Compound & Space group & System & Method & Remark & Result & expt. \\
\hline
CuAu-ordered GaAlAs2 & P-4m2 & interstitial F, an ordered alloy & r2SCAN with HSE06 band edges & a lower state may be missing & transition level above valence band (+1/-1) 0.15 eV; transition level below conduction band (+1/-1) 1.70 eV & - \\
elemental silicon-I & - & Cd_Si center, in its lowest form at each charge & DFT-r2SCAN & the spin is unsure & transition level above valence band (0/-1) 0.32 eV; pressure coefficient of the transition level's height above the valence band (0/-1) -3 meV/GPa; pressure coefficient of the transition level's depth below the conduction band (0/-1) -15 meV/GPa & Si (Fd-3m): defect level above the valence band 0.55 eV (for Cd, acceptor) \\
rhombohedral indium(II) selenide & - & Cl_Se center, on the 3a site with 3 In neighbours at a mean 2.65 Å & HSE06 + a hydrogenic model with r2SCAN's band mass & this method missed its lab check & transition level above valence band (+1/0) 1.14 eV; transition level below conduction band (+1/0) 0.02 eV & - \\
zinc-blende gallium monophosphide & - & Moᵢ center & G0W0 from r2SCAN + r2SCAN relaxation energies & a lower state may be missing; less sure for a partly filled d or f shell; not converged with the cell's size; not checked against measurements & transition level above valence band (+1/0) 1.07 eV & - \\
2H-molybdenum(IV) selenide & - & Re_Mo center & G0W0 from r2SCAN + r2SCAN+rVV10 relaxation energies & spin-orbit coupling matters here, and is left out; less sure for a partly filled d or f shell; a charge may not be stable; a doubtful quasiparticle; not converged with the cell's size; not checked against measurements & transition level above valence band (0/-1) 1.37 eV & - \\
AlSb & F-43m & interstitial Mo & r2SCAN+rVV10 with HSE06 band edges & a lower state may be missing; spin-orbit coupling matters here, and is left out; less sure for a partly filled d or f shell & transition level above valence band (+1/0) 0.58 eV; transition level below conduction band (+1/0) 1.18 eV & - \\
monoclinic hafnium(IV) oxide & P2₁/c & Ni_Hf center, net spin 2 μB at charge +2 and 1 μB at charge +1 & DD-r2SCAN & the same atoms are lower as another defect; the host itself traps this carrier about as well & transition level above valence band (+2/+1) 0.81 eV; transition level below conduction band (+2/+1) 5.77 eV & - \\
YAl3N4 & Cm & Si on N's site, an ordered alloy, on the 2a site with 4 Al neighbours at a mean 2.02 Å & DFT-HSE06 & a lower state may be missing; an unsure finite-size correction; the host's gap may be too narrow; not checked against measurements & transition level above valence band (+5/+4) 1.41 eV; transition level below conduction band (+5/+4) 2.33 eV & - \\
free-standing 2H-MoS₂ monolayer with an adsorbed Ni atom & - & - & DFT-HSE06 & such values missed their lab check & transition level above valence band (+1/0) 0.96 eV; transition level below conduction band (+1/0) 1.26 eV; transition level relative to the vacuum level (+1/0) -5.42 eV & - \\
h-boron nitride & P6₃/mmc & Pt_B center & r2SCAN+rVV10 with HSE06 band edges & spin-orbit coupling matters here, and is left out; less sure for a partly filled d or f shell; an unsure finite-size correction; the host's gap may be too narrow & transition level above valence band (-2/-3) 5.13 eV; transition level below conduction band (-2/-3) 0.39 eV & - \\
tetragonal zirconium(IV) oxide & - & Crᵢ center & DFT-HSE06 & a lower state may be missing; less sure for a partly filled d or f shell; an unsure finite-size correction; a charge may not be stable; the host's gap may be too narrow; this method missed its lab check & transition level above valence band (+5/+4) 1.38 eV; transition level below conduction band (+5/+4) 4.35 eV & - \\
wurtzite gallium mononitride & P6₃mc & Co_Ga center, in its lowest form at each charge & DFT-HSE06 & not checked against measurements & transition level above valence band (+1/0) 0.10 eV; pressure coefficient of the transition level's height above the valence band (+1/0) 0 meV/GPa; pressure coefficient of the transition level's depth below the conduction band (+1/0) 38 meV/GPa & - \\
α-germanium(II) selenide & - & Cuᵢ center & DD-RSH-CAM & a lower state may be missing; less sure for a partly filled d or f shell; this method missed its lab check & transition level above valence band (+1/-1) 1.03 eV; transition level below conduction band (+1/-1) 0.26 eV & - \\
α-diarsenic triselenide & - & Hf_As center, on the 4e site with 3 Se neighbours at a mean 2.42 Å & r2SCAN+rVV10 with HSE06 band edges & spin-orbit coupling matters here, and is left out; less sure for a partly filled d or f shell; this method missed its lab check & transition level above valence band (+1/0) 1.27 eV; transition level below conduction band (+1/0) 0.73 eV & - \\
cubic CaF₂ (calcium difluoride) & Fm3̄m & Niᵢ center & r2SCAN with HSE06 band edges & a lower state may be missing; less sure for a partly filled d or f shell; a charge may not be stable; the host's gap may be too narrow; the guest may have taken a host atom's site & transition level above valence band (0/-1) 8.08 eV; transition level below conduction band (0/-1) 1.37 eV; transition level above valence band (-1/-2) 8.23 eV; transition level below conduction band (-1/-2) 1.21 eV & - \\
β-SiC & - & erbium dopant on a carbon site & G0W0 from r2SCAN + r2SCAN relaxation energies & an unsure finite-size correction; not converged with the cell's size; not checked against measurements; 4f levels left out & transition level above valence band (+4/+3) 0.25 eV; transition level above valence band (+3/+2) 1.11 eV & - \\
alpha-aluminium trifluoride & - & Clᵢ center & DFT-HSE06 & a lower state may be missing; the host's gap may be too narrow; this method missed its lab check & transition level above valence band (+1/0) 3.32 eV; transition level below conduction band (+1/0) 7.21 eV & - \\
zincite (zinc monoxide) & - & Mn_Zn center, net spin 3 μB at charge +2 and 4 μB at charge +1 & HISS & this method missed its lab check & transition level above valence band (+2/+1) 0.25 eV; transition level below conduction band (+2/+1) 3.21 eV & - \\
free-standing 1T-SnSe₂ monolayer with Si at the Sn site & - & - & r2SCAN+rVV10 & the carrier is lower when delocalised; one charge is never the lowest in HSE06 (negative U); such values missed their lab check & transition level above valence band (+2/+1) 0.02 eV; transition level below conduction band (+2/+1) 1.09 eV; transition level relative to the vacuum level (+2/+1) -6.32 eV; transition level above valence band (+1/0) -0.42 eV; transition level below conduction band (+1/0) 1.53 eV; transition level relative to the vacuum level (+1/0) -6.76 eV & - \\
periclase (magnesium monoxide) & - & Clᵢ center & DFT-HSE06 & a lower state may be missing; the guest may have taken a host atom's site; the host's gap may be too narrow; this method missed its lab check & transition level above valence band (+1/-1) 4.53 eV; transition level below conduction band (+1/-1) 2.01 eV & - \\
vacancy of Sn beside a vacancy of S in free-standing monolayer 1T-SnS2 & - & - & dielectric-dependent range-separated hybrid r2SCAN & an unsure charge correction; such values missed their lab check & transition level above valence band (0/-2) 2.92 eV; transition level below conduction band (0/-2) 0.66 eV; transition level relative to the vacuum level (0/-2) -5.10 eV & - \\
cubic Cu₂O (red copper oxide) & Pn3̄m & Bi_Cu center & r2SCAN with HSE06 band edges & spin-orbit coupling matters here, and is left out & transition level above valence band (+2/+1) 0.59 eV; transition level below conduction band (+2/+1) 1.45 eV; transition level above valence band (+1/0) 1.06 eV; transition level below conduction band (+1/0) 0.97 eV; transition level above valence band (0/-1) 1.80 eV; transition level below conduction band (0/-1) 0.23 eV & - \\
beta-Si3N4 & P63/m & interstitial H, net spin 1 μB at charge 0 and 0 μB at charge -1, in a metastable form at charge 0 & DD-r2SCAN & one charge is never the lowest (negative U) & transition level above valence band (0/-1) 2.49 eV; transition level below conduction band (0/-1) 4.46 eV & - \\
tetragonal GeSi₃ & P4̄m2 & Re_Si center, an ordered alloy, on the 1c site with 4 Si neighbours at a mean 2.36 Å & DFT-HSE06 & spin-orbit coupling matters here, and is left out; less sure for a partly filled d or f shell; this method missed its lab check & transition level above valence band (0/-1) 0.33 eV; transition level below conduction band (0/-1) 0.60 eV & - \\